Simulation summary

r²SCAN+U run on NiGe2O5 (P-1, triclinic) finished: formation energy = -1.72 eV/atom
r²SCAN+U run on Ba6Ni3Sc2IrO18 (R-3m, rhombohedral) finished: formation energy = -2.38 eV/atom
r²SCAN+rVV10 run on Sb2SiTe5 (P-1, triclinic) finished: volume = 32.6 Å³/atom
DFT-r2SCAN run on Sr12Co5MnGa6As6O18 (C222, orthorhombic) finished: volume = 15.2 Å³/atom
r²SCAN+rVV10 run on NbNi3P3 (Pbam, orthorhombic) finished: formation energy = -0.72 eV/atom
DFT-r2SCAN run on BaSr3Fe6O12Te2 (C2/m) finished: largest atomic moment = 3.48 μB, magnetisation = 0.00 T, lead of parallel spins over the best other order = -487 meV per magnetic atom
DFT-r2SCAN run on Sc3FeC4 (Immm, orthorhombic), nonmagnetic calculation finished: density = 4.49 g/cm³, cohesive energy = 6.37 eV/atom, states at Fermi level = 0.385 per eV per atom
DFT-r2SCAN run on Ni2Pd3 (P4/nmm, tetragonal) finished: shear modulus = 59 GPa, Young's modulus = 162 GPa